Calculated properties

thermal ALD of RhAl on Al/Rh-terminated RhAl(110) from RhCp(CO)2, then AlH(CH3)2 (doses: 10 Pa for 2 s then 100 Pa for 10 s, with 5 s purges) was studied in a mean-field microkinetic model on RPBE//rev-vdW-DF2 (worse than guessing on published processes) (remark: this model missed its lab check; the model has no sink for the precursor's carbon, so any that stays limits growth; the cycles deposit an excess of the co-reactant's metal, with solid C favoured; the co-reactant alone keeps depositing its own metal), where its net Rh atom uptake per ALD cycle at 400 °C equals 0.00 atoms/nm².
Within hybrid DFT (HSE06), Lu on Hf's site next to a vacancy of O in monoclinic HfO2 (P21/c) (on the O site with 3 Hf neighbours at a mean 2.08 Å, net spin 0 μB at charge -1 and 1 μB at charge -2) (remark: the pair isn't bound at some charges; the host also self-traps holes; such values missed their lab check) is found to have a photoluminescence linewidth at 0 K for recombination of a valence-band hole with the defect in charge state -2 of 0.48 eV.
Within DFT (r2SCAN), a Ga atom (bonded to 4 O; 3.17 Å from the defect) at interstitial H (charge -1; as H on metal; nearest metals Ga at 1.6 Å, Ga at 2.5 Å, Ga at 2.9 Å, Ga at 3.0 Å and Ga at 3.2 Å) in amorphous gallium zinc oxide with an atomic Ga:Zn ratio of 2:1 (remark: such values missed their lab check; a learned potential made the glass; usually not the lowest form at this charge) is found to have a nuclear quadrupole coupling constant C_Q of ⁷¹Ga of 18.3 MHz and a quadrupolar asymmetry parameter ηQ of 0.70.
Within PBEsol on HSE06 geometries, a Mo substitutional on Ti in rutile (O₂Ti) (charge +1, spin 1/2, about Cs symmetry, nucleus: O with 3 Ti at 1.95 Å, 5.44 Å from the atom with the most spin, mean of 2 alike) (remark: its structure isn't quite that of the measured centre) is found to have an isotropic part of the ¹⁷O hyperfine tensor of -2.33 MHz, an axial component of the ¹⁷O hyperfine tensor, (A∥ − A_iso)/2 of -0.09 MHz, a ¹⁷O NQCC of 0.97 MHz and a Voronoi spin population of the atom of 0.001 electrons.
An O atom (bonded to 3 In and 1 Ga at 1.92 to 2.33 Å) in amorphous indium gallium oxide with an atomic In:Ga ratio of 3:1 (defect-free, quenched sample 6) was studied in HSE06 on r2SCAN geometries (remark: such values missed their lab check; a learned potential made the glass; the sign means little, as η is near 1), where its oxygen-17 quadrupolar coupling C_Q equals -1.46 MHz.
Within rev-vdW-DF2//r2SCAN+rVV10, O₃ on InP(100)(2×2) terminated by P dimers carrying one H per dimer (coverage 0.72 per nm², intact) (remark: not checked against measurements; at best metastable, as a reacted form is lower in r2SCAN+rVV10; a bond of the surface opens) is found to have an Ead (negative values indicate attraction to the surface) of -2.61 eV.
Within collision-limit rate theory on r2SCAN-D4//ωB97X-D3(BJ), the gas-phase reaction MoH(O)₂I + H₂ → MoH₂(O)₂ + HI (remark: the same calculation in ωB97M-V missed its lab check on rates; no saddle was found, and the real rate may be far lower) is found to have a log10 rate constant (upper bound, cm3 molecule-1 s-1, 100 °C, high-P limit) of -29.3, a log10 rate constant (upper bound, cm3 molecule-1 s-1, 200 °C, high-P limit) of -25.0, a log10 rate constant (upper bound, cm3 molecule-1 s-1, 300 °C, high-P limit) of -22.1 and a log10 rate constant (upper bound, cm3 molecule-1 s-1, 400 °C, high-P limit) of -20.1.
AB-type thermal ALD of MoSi₂ on silicon-terminated hexagonal MoSi₂(10-11) (A = MoCl₅, B = SiH₃CH₃) (doses: 10 Pa for 2 s then 100 Pa for 10 s, with 5 s purges) was studied in a mean-field microkinetic model on optB88-vdW//rev-vdW-DF2 (worse than guessing on published processes) (remark: this model missed its lab check; some by-products' volatility is assumed; saturation is unsure, as dense layers rebuild the surface; no growth of MoSi2, with solid C favoured; that may be false, as this functional puts deposition too far uphill; the amount may depend on the film's assumed reach), where its net Mo atom uptake per ALD cycle at 300 °C equals -0.047 atoms/nm² and its net Si atom uptake per ALD cycle at 300 °C equals -0.093 atoms/nm².
aqueous Zr-O scission with F⁻ as the etching species (Zr(OH)₃-OZr(OH)₃ cluster for ZrO₂) (6 further explicit waters, etchant at 1 mol/L, a path on which the metal first binds the new group) was studied in LC-ωPBE-D3(BJ)/SMD//B3LYP-D4 (remark: this method missed its lab check; the metal has fewer neighbors than in many solids, so may react far more easily than its film; the metal may hold too few waters; ωB97M-V's barriers on metals are below measured ones; forms with a further bridge, which can be much lower, were left out), where its activation free energy at 25 °C (largest rise from the reactants or any earlier minimum) equals 54.8 kJ mol⁻¹ and its log10(k_Eyring/s⁻¹) per bond at 25 °C with 1 mol/L etchant equals 3.2.
Within HSE06 (partly with r2SCAN force constants) + T-matrix and Boltzmann transport, P on N's site in beta-Si3N4 (P63/m) (6h N site, charge -2, P relaxed off the site, no free-carrier scattering, 1e20 defects/cm³) (remark: the same calculation in r2SCAN missed its lab check on dopants that give free carriers; this method makes the pure crystal's conductivity far too high) is found to have an avg. phonon-defect scattering rate (ΔM only, f = 2 THz) of 0.051 ns⁻¹, an avg. phonon-defect scattering rate (ΔM only, f = 3 THz) of 0.46 ns⁻¹, an avg. phonon-defect scattering rate (ΔM only, f = 4 THz) of 1.2 ns⁻¹, an avg. phonon-defect scattering rate (ΔM only, f = 6 THz) of 25 ns⁻¹, an avg. phonon-defect scattering rate (ΔM only, f = 8 THz) of 36 ns⁻¹ and an avg. phonon-defect scattering rate (ΔM only, f = 12 THz) of 29 ns⁻¹.
Within rev-vdW-DF2, Pt(CH3)3Cp adsorbed on Si-terminated PtSi(011) (axes b < a < c) precovered with 15.8 Si per nm² (1.58 nm² cell) (remark: the search may have missed a lower arrangement of the layer) is found to have a longest Pt–C bond in the adsorbed species of 2.35 Å and a maximum C-C bond length within the adsorbate of 1.44 Å.
A Ga substitutional on Hf paired with an Al substitutional on Hf in HfO₄Zr (#7) (polar orthorhombic phase, Hf and Zr in alternate (001) planes, charge -1, spin 1/2, about C1 symmetry, nucleus: Zr with 7 O at 2.02 to 2.31 Å, 2.22 Å from the atom with the most spin) was studied in PBEsol on HSE06 geometries (remark: this charge is never the stable one; the isotropic part is numerically unsure by about 3 MHz; the isotropic part lacks core polarization), where its ⁹¹Zr isotropic hyperfine coupling constant equals 4.55 MHz.
Interstitial Li in wurtzite GaN (P63mc) (charge +1, C3v symmetry, local vibrational mode: the 2nd highest of 2, in a phonon gap) was studied in DFT (r2SCAN) (remark: its lab check passed, but had no case like this), where its harmonic isotope shift for ⁷Li → ⁶Li substitution at the defect Li site equals 30.1 cm⁻¹.
Within DD-PBE0 on HSE06 geometries, an Y substitutional on Al paired with a Hf substitutional on Al in wurtzite AlN (charge 0, spin 1/2, about C1 symmetry, nucleus: Al with 4 N at 1.88 to 1.89 Å, 5.31 Å from the atom with the most spin) (remark: the isotropic part lacks core polarization) is found to have a ²⁷Al isotropic hyperfine coupling constant of 21.8 MHz and a b(²⁷Al) = (A∥ − A_iso)/2 of 0.98 MHz.
Within DFT (LDA), wurtzite ZnO with Mn on 16.7% of the cation sites (stress-free, one quasi-random Zn40Mn8O48 cell) (remark: not checked against measurements) is found to have an a of 3.202 Å and a unit-cell edge c of 5.185 Å.
Interstitial Na diffusion in RhSi (#62) (axes b < a < c) was studied in DFT (r2SCAN), where its Bader charge of Na in the lowest-energy configuration equals 0.75 e, its magnetic moment of Na in the lowest-energy state equals 0 μB, its relaxation volume Ω_rel of the lowest-energy state equals 19.7 Å³, its minimum Na-Si distance in the ground state equals 2.39 Å and its minimum Na-Rh distance in the ground state equals 2.40 Å.
the reactant-complex minimum on the gas-phase potential energy surface for the silylation RhCl₃ + SiH₂Cl₂ → Rh(SiHCl₂)Cl₂ + HCl (singlet) was studied in r2SCAN-D4//ωB97X-D3(BJ) (remark: not checked against measurements; a ground state's spin is unsure), where its ΔH_298 with respect to the isolated reactants equals -79.1 kJ mol⁻¹.
Within HSE06 on r2SCAN geometries, Si-site Ni in the core of the 90° Si-core Shockley partial in CSi (#216) (Burgers vector 1/6⟨112⟩, line along ⟨110⟩, glide plane (111), core structure: glide set, with the double-period reconstruction, one defect per 12.3 Å of line) (remark: the same calculation in r2SCAN missed its lab check in Si) is found to have a segregation energy to the dislocation with EF at VBM + 0.64 eV, sign chosen so that positive means attraction of 3.24 eV and a segregation energy to the dislocation with EF at VBM + 2.23 eV, sign chosen so that positive means attraction of 1.91 eV.
N on As's site next to interstitial H in zinc-blende GaAs (F-43m) (charge 0, C3v symmetry, local vibrational mode: the highest of 4, mainly a stretch of N-H) was studied in DFT (r2SCAN) (remark: the harmonic and anharmonic values are both rough), where its anharmonic fundamental frequency in the independent-mode approximation equals 2529 cm⁻¹, its first overtone ν02 (anharmonic) equals 4601 cm⁻¹, its anharmonic fundamental frequency with H replaced by D equals 1927 cm⁻¹, its ν(H)/ν(D) (anharmonic) equals 1.312 and its relative frequency shift due to anharmonicity Δν_anh/ν_harm equals -12.5 %.
amorphous Ni50Ta50 was studied in DFT (r2SCAN) (remark: not checked against measurements; a learned potential made the glass), where its density equals 13.91 g/cm³ and its rough bulk modulus equals 230 GPa.
V_O + H near the interface of a-La₂O₃ on a-SiO₂ (3.1 Å into the amorphous La2O3 from interface 1) was studied in hybrid DFT (HSE06) (remark: one site in one model; the glass itself may hold the carrier; a lower electronic state wasn't relaxed; this method missed its lab check), where its (0/-1) charge transition level above the VBM of amorphous La₂O₃ equals 4.38 eV.
An O atom (bonded to 2 In and 1 Ga; 2.88 Å from the defect) at an O vacancy holding one H (charge +1; as H on metal; the missing O was bonded to 1 In, 1 Ga and 2 Zn; nearest metals Ga at 1.9 Å, Zn at 2.3 Å, In at 2.5 Å, Zn at 2.6 Å and Ga at 3.2 Å) in amorphous In-Ga-Zn oxide (In:Ga:Zn = 3:2:1) was studied in DFT (r2SCAN) (remark: not checked against measurements; a learned potential made the glass; includes a lasting rearrangement of the glass; without the cell's charged background, about 0.2 eV higher per unit of positive charge; with the core hole its sign may differ), where its initial-state O 1s core-level binding energy shift relative to the O average in the defect-free film equals 0.08 eV and its initial-state contribution to the O 1s binding energy shift, referenced to the same atom with no defect present equals 0.00 eV.
A surface Ta atom (bonded to 10 Ta, and to Si of the adsorbate; 0.1 Å above the adsorbate-free surface's top heavy atom) beside reacted SiH3(NiPr2) (split into C6H14NSi (on Ta) and 3 × H (on Ta)) on bare (110)-oriented tantalum surface (coverage 0.81 per nm²) was studied in PBEsol ΔSCF on r2SCAN+rVV10 geometries (remark: its lab check passed, but had no case like this; other products may be lower), where its Ta 4f7/2 core-level binding energy relative to EF (calibrated against one experimental peak) equals 22.05 eV and its Ta 4f7/2 relative binding energy (substrate line set to zero) equals 0.48 eV.
Sr interstitial in hydrogenated amorphous silicon nitride (a-SiN:H, 20 at.% H) (charge 0, mean over cells) was studied in r2SCAN+rVV10 on r2SCAN geometries (remark: not checked against measurements; the glass is a bond-switching model; a lower path may be missing; the guest binds to a flaw of the glass in some cells), where its diffusion barrier for 10 Å of travel starting at the global-minimum site equals 3.31 eV.
Sb on Y's site in cubic Y2O3 (Ia-3) (on the Y site with 6 O neighbours at a mean 2.28 Å, net spin 0 μB at charge -2 and 1 μB at charge -3) was studied in DD-r2SCAN (remark: a lower electronic state was found; it has rearranged away from the named sites; one charge is never the lowest (negative U); the host also self-traps holes; such values missed their lab check), where its vertical emission energy for radiative hole capture at charge state -3 equals 4.07 eV.
Within rev-vdW-DF2, F diffusion into the Mo(111) surface (1.9 F atoms/nm², from its most stable site up to 2.15 Å deep to that 2.15 to 4.3 Å deep) (remark: not checked against measurements) is found to have a ZPE-uncorrected overall barrier of 0.75 eV, a ΔZPE‡ of 0.01 eV and a frequency prefactor evaluated at 300 °C of 2.5e+12 s⁻¹.
Within r2SCAN+rVV10 on rev-vdW-DF2 geometries, an ordered monolayer of the aminosilane C10H17NSi (O-H* + R-SiMe2(NMe2) → O-SiMe2R* + HNMe2, R = phenyl) on hydroxylated wurtzite ZnO(0001), with 5.6 bridging OH per nm² (2.22 molecules per nm², 2 per cell) (remark: not checked against measurements; the polar slab has an unscreened field) is found to have a SAM formation energy per molecule vs the unfunctionalized surface and gas-phase precursor (negative if exothermic) of -1.31 eV.
Within r2SCAN+rVV10, the reaction N2H4(g) → N2H3* + H* (dissociative adsorption; N2H3 goes to the In atom and H to the N atom) at two bonded surface atoms (bare In and bare N) on clean InN(10-10) (1.61 nm² cell) (remark: not checked against measurements) is found to have an adsorption energy prior to reaction, negative for binding of -1.92 eV and a reaction energy with the separated reactants as the zero of energy, to the product of -2.84 eV.
An In atom (neighbours O at 2.12, 2.13, 2.15 and 2.18 Å; H at 1.79 Å; nearest metal Zn at 3.09 Å; 1.79 Å from the defect) at an O vacancy holding one H (charge +1; as H on metal; the missing O was bonded to 2 In and 1 Zn; nearest metals Zn at 1.8 Å, In at 2.1 Å, In at 2.6 Å, In at 3.7 Å and Zn at 3.8 Å) in amorphous indium zinc oxide with an atomic In:Zn ratio of 2:1 was studied in HSE06 ΔSCF on r2SCAN geometries (remark: not checked against measurements; a learned potential made the glass; includes a lasting rearrangement of the glass; without the cell's charged background, about 0.2 eV higher per unit of positive charge), where its ΔBE(In 3d) relative to the In mean in the defect-free film equals 0.23 eV.
Within DFT (PBEsol), the band of the bend of OH bonded to Ga and In (the lower in wavenumber of 2 such; one mode per cell) at the reacting site after the step O-H* + TiCl4 → O-TiCl3* + HCl on OH-terminated amorphous InGaZnO₄ (6.9 OH nm⁻²) (1.2 nm² cell) (remark: not checked against measurements; one small patch, and a learned potential made the glass; the product may have lower forms; rough, from few k-points) is found to have a sum of the two in-plane components of the infrared intensity per cell of 92 km/mol.
H₂* → 2 H* on Cl-precovered Ru(0001) (6.9 Cl/nm²) (1.02 nm² cell) was studied in rev-vdW-DF2 (remark: this method missed its lab check on clean surfaces' barriers; any barrier to entering the layer is left out), where its ETS relative to the gas-phase reactant equals 0.04 eV.
The removal of one surface atom as Rh(g) on Br adsorbed on clean Rh(111), coverage 1.3 nm⁻² (0.75 nm² cell) was studied in rev-vdW-DF2//r2SCAN+rVV10 (remark: not checked against measurements; an upper bound; its electronic state is in doubt; r2SCAN+rVV10's magnetism here may be an artefact), where its energy of removal at the most favourable site found, using surface ligands where any are needed equals 7.32 eV.